Calculated properties

Within r²SCAN, a Ga atom (bonded to 4 O; 3.33 Å from the defect) at an O vacancy holding one H (charge -1; as H on metal; the missing O was bonded to 4 Ga; nearest metals Ga at 1.4 Å, Ga at 1.8 Å, Ga at 2.3 Å, Ga at 2.5 Å and Ga at 3.3 Å) in amorphous oxide of In and Ga in the atomic ratio 1:5 (remark: such values missed their lab check; a learned potential made the glass; it may ionize in a larger cell; metals trap two of the electrons, and in HSE06 such forms are almost never as stable as charge +1) is found to have a quadrupole coupling C_Q of ⁷¹Ga of 25.4 MHz and a field-gradient asymmetry η of 0.76.

Within rev-vdW-DF2 on r2SCAN+rVV10 geometries, one In atom on free-standing monolayer 1H-WSe2 with two Se vacancies, one in each face and as close as they can be (remark: the same calculation in r2SCAN+rVV10 missed its lab check; the saddle is unconfirmed) is found to have an energy relative to an adatom on the pristine sheet (at the transition state for passing through) of 2.12 eV.

A Zn atom (with a share of the trapped electrons; neighbours O at 1.99, 2.02 and 2.02 Å; nearest metal Ga at 2.62 Å; 1.97 Å from the defect) at an O vacancy with one H 2.2 Å away (charge -1; as H on metal; the missing O was bonded to 1 Ga and 3 Zn; the metals nearest to the vacant site are Ga at 1.5 Å, Zn at 1.7 Å, Zn at 1.8 Å, Zn at 2.0 Å and Ga at 3.3 Å) in amorphous oxide of Ga and Zn in the atomic ratio 1:1 was studied in HSE06 ΔSCF on r2SCAN geometries (remark: not checked against measurements; a learned potential made the glass; metals trap two of the electrons; without the cell's charged background, about 0.2 eV higher per unit of positive charge), where its core-level Zn 2p binding-energy shift (relative to its element's mean in the defect-free film) equals 0.29 eV.

Within PBEsol on rescaled r2SCAN geometries, a free-standing 1.17 nm thick (101) film of Ta2Si (space group I4/mcm) (18 atomic layers, both faces Ta-terminated and cut 0.34 Å above the next Si layer) (remark: not checked against measurements) is found to have an excess energy over the bulk crystal (0 K) of 0.483 eV/atom and an excess energy per nominal surface area (0 K) of 2.85 J/m².

Within r²SCAN, V impurity at the Sigma 3 (111) symmetric tilt boundary about [1-10] in bcc Mo (Mo substitutional site, 2.9 Å off the boundary plane, 1 solute/0.69 nm²) (remark: this method missed its lab check) is found to have a segregation energy from a substitutional site in bulk Mo (negative if bound) of 0.16 eV.

the gas-phase dissociative ionization e⁻ + BH(iPr)2 → B(iPr)2 + H⁺ + 2 e⁻ was studied in CCSD(T)//ωB97X-D3(BJ) (remark: not checked against measurements), where its thermochemical threshold energy at 0 K equals 18.03 eV.

the second intermediate in the aqueous cleavage of the Si-H bond of SiH(NH2)2-H (a cluster model of hydrogen-rich nitride or polysilazane) by F⁻ (3 further explicit waters, etchant at 1 mol/L, associative path; at this point: adduct) was studied in ωB97M-V/SMD//B3LYP-D4, where its Si-H Wiberg bond order (bond to the leaving group) equals 0.74, its intrinsic atomic orbital charge on the central Si equals 1.33 e and its intrinsic atomic orbital charge on the leaving H equals -0.32 e.

Within r²SCAN, diffusion of interstitial iron in TiAlN2 (space group I41/amd) (chemically ordered alloy) is found to have a Bader charge of Fe (in the lowest state) of -0.31 e, a magnetic moment of Fe (in the lowest state) of 1.06 μB, a relaxation volume (in the lowest state) of 18.7 Å³, a shortest Fe-N distance (in the lowest state) of 1.83 Å, a shortest Fe-Al distance (in the lowest state) of 2.10 Å and a shortest Fe-Ti distance (in the lowest state) of 2.25 Å.